Calculated properties

compound & symmetry & case & theory & calculated VBM–CBM gap [eV] & expt. \\
\hline
NaNCO & R3m, rhombohedral & at 2.5 GPa & HSE06@PBE & 6.04 & - \\
Rb$_{2}$CaCl$_{2}$Br$_{2}$ & I4/mmm, tetragonal & - & DFT-PBEsol & 4.45 & - \\
Hg$_{2}$Zn$_{3}$S$_{3}$Te$_{2}$ & R3m, rhombohedral & on the lattice of Cd2Zn3S3Te2 & r2SCAN+SOC & 0.00 & - \\
La$_{2}$InGaO$_{6}$ & R-3, rhombohedral & - & WC & 3.29 & - \\
ordered ZnS$_{0.5}$Se$_{0.5}$ & P3m1, trigonal & - & DFT-HSE06 & 2.68 & - \\
ZrRhPtAu & Pmmm, orthorhombic & - & DFT-r2SCAN & 0.00 & - \\
zinc-blende cobalt mononitride & - & at 9 GPa & HISS & 0.00 & - \\
Y2ScInN4 & P4/mmm & +3% biaxial strain in the (001) plane, other dimensions held & DFT (LDA) & 0.00 & - \\
ordered Hg$_{0.25}$Zn$_{0.75}$S & Amm2, orthorhombic & - & HISS+SOC & 2.67 & - \\
iron disilicide (FeSi$_{2}$) & P4/mmm, tetragonal & -2.4% biaxial strain in the (001) plane, other dimensions held & DFT-HSE06 & 0.00 & unstrained FeSi2 (Cmce): band gap 0.88 eV (thermal gap extrapolated to 0 K, intrinsic range, resistivity vs temperature) \\
D022 tantalum trialuminide & - & +2% biaxial strain in the (001) plane, other dimensions held & HISS+SOC & 0.00 & unstrained TaAl3 (I4/mmm): band gap 0 eV (metallic, no gap) \\
cesium orthoborate (Cs$_{3}$BO$_{3}$) & P6$_{3}$/m, hexagonal & - & HISS & 2.57 & - \\